Formula	Space group	System	Method	Remark	⁹⁵Mo Fermi contact coupling [MHz]	Anisotropic ⁹⁵Mo hyperfine constant b (A∥ = a + 2b) [MHz]
wurtzite aluminum nitride	P63mc	Mo incorporated on the Al sublattice (Mo_Al), charge 0, spin 1/2, about Cs symmetry, nucleus: Mo with 5 N at 1.98 to 2.63 Å, part of the defect and with the most spin	DFT-HSE06	transition-metal guests' couplings missed their lab check; the ground state is unsure; the orbital term is left out, and may be large	75.8	26.6
beta-gallium(III) oxide	-	Mo incorporated on the Ga sublattice (Mo_Ga), charge +2, spin 1/2, on the Ga site with 6 O at a mean 2.00 Å, about Cs symmetry, nucleus: Mo with 6 O at 1.90 to 2.09 Å, part of the defect and with the most spin	DD-PBE0 on HSE06 geometries	transition-metal guests' couplings missed their lab check; the orbital term is left out, and may be large	80.8	35.1